* gas-phase electron-impact dissociative ionization e + GaF3(C2H4) → GaF2(C2H4)⁺ + F + 2e: CCSD(T)//ωB97X-D3(BJ) (remark: not checked against measurements) thermochemical threshold energy at 0 K 13.02 eV
* gas-phase dissociative ionization e⁻ + Ru(OMe) → Ru + OCH3⁺ (rearranged) + 2 e⁻: CCSD(T)//ωB97X-D3(BJ) (remark: not checked against measurements; an atom's spin-orbit lowering may be too small) thermochemical threshold energy at 0 K 9.94 eV
* gas-phase dissociative ionization e⁻ + Al(allyl)Me2 → AlMe2 + allyl⁺ + 2 e⁻: ωB97M-V//ωB97X-D3(BJ) (remark: not checked against measurements) thermochemical threshold energy at 0 K 11.04 eV
* gas-phase dissociative ionization e⁻ + BF3(NHMe2) → BF2(NHMe2) + F⁺ + 2 e⁻: B2GP-PLYP-D3(BJ)//ωB97X-D3(BJ) (remark: not checked against measurements) thermochemical threshold energy at 0 K 24.70 eV
* gas-phase dissociative electron attachment e⁻ + SiMe3(iPr) → SiMe3⁻ + iPr: B2GP-PLYP-D3(BJ)//ωB97X-D3(BJ) (remark: not checked against measurements) thermochemical threshold energy at 0 K 2.77 eV
* the gas-phase dissociative ionization e⁻ + Ir(Me-amd)(cod) → Ir(Me-amd)⁺ + cod + 2 e⁻, Me-amd: N,N'-dimethylacetamidinato, cod: 1,5-cyclooctadiene: r²SCAN-D4//ωB97X-D3(BJ) (remark: not checked against measurements) thermochemical threshold energy at 0 K 11.10 eV
* the gas-phase dissociative electron attachment e⁻ + GaHMe2 → GaHMe + CH3⁻: ωB97M-V//ωB97X-D3(BJ) (remark: not checked against measurements) thermochemical threshold energy at 0 K 3.18 eV
* the gas-phase dissociative ionization e⁻ + IO2 → IO + O⁺ + 2 e⁻: CCSD(T)//ωB97X-D3(BJ) (remark: not checked against measurements) thermochemical threshold energy at 0 K 16.03 eV
* dissociation of an isolated SiH2FI molecule into SiH2I and F⁻ upon capture of a free electron: B2GP-PLYP-D3(BJ)//ωB97X-D3(BJ) (remark: not checked against measurements) thermochemical threshold energy at 0 K 3.00 eV
* the gas-phase dissociative ionization e⁻ + AlCl2(OCH2CF3) → AlCl2⁺ + OCH2CF3 + 2 e⁻: PBE0-D3(BJ)//ωB97X-D3(BJ) (remark: not checked against measurements) thermochemical threshold energy at 0 K 12.67 eV
* gas-phase electron-impact dissociative ionization e + WS3 → WS2⁺ + S + 2e: CCSD(T)//ωB97X-D3(BJ) (remark: not checked against measurements; some of this molecule's thresholds have a large triples correction) thermochemical threshold energy at 0 K 12.74 eV
* gas-phase ion-pair formation e⁻ + HfCl3(OSiMe3) → HfCl3⁻ + OSiMe3⁺ (rearranged) + e⁻: PBE0-D3(BJ)//ωB97X-D3(BJ) (remark: not checked against measurements) thermochemical threshold energy at 0 K 10.88 eV